Computed values

Task: estimate the DFT (r2SCAN) result for FeMnP2 (#11).
Answer: density 6.06 g/cm³, energy above competing phases 18 meV/atom, cohesive energy 4.15 eV/atom and states at Fermi level 0.30 per eV per atom

Q: What does DFT (PBEsol) give for H4Ti2Zr (#227)?
A: The density is 4.84 g/cm³, the energy above competing phases is -22 meV/atom and the states at Fermi level is 0.09 per eV per atom.